DFT results

[r2SCAN+U] TlInNpBr6 in P4_2nm: Tl 6s orbital occupancy per atom = 2.0, barycentre of the filled part of the Tl 6s band referenced to the valence band edge E_v = -4.01 eV, Tl 6p orbital occupancy per atom = 0.7, In 5s orbital occupancy per atom = 1.9, barycentre of the filled part of the In 5s band referenced to the valence band edge E_v = -2.26 eV, In 5p orbital occupancy per atom = 0.8
[DFT (r2SCAN)] NiPd4Cu5 in P4/mmm: Ni 3d orbital occupancy per atom = 8.9, occupied Ni 3d band center relative to the Fermi level = -1.79 eV, Pd 4d orbital occupancy per atom = 9.5, occupied Pd 4d band center relative to the Fermi level = -2.53 eV, Cu 3d orbital occupancy per atom = 9.8, occupied Cu 3d band center relative to the Fermi level = -2.22 eV
[DFT (r2SCAN)] CaMg6Zn6 in P6/mmm: Zn 3d orbital occupancy per atom = 10, occupied Zn 3d band center relative to the Fermi level = -7.65 eV
[DFT (r2SCAN)] Ti6VIr5 in Cmmm: Ti 3d orbital occupancy per atom = 2.8, occupied Ti 3d band center relative to the Fermi level = -2.87 eV, V 3d orbital occupancy per atom = 4.1, occupied V 3d band center relative to the Fermi level = -1.24 eV, Ir 5d orbital occupancy per atom = 8.0, occupied Ir 5d band center relative to the Fermi level = -3.98 eV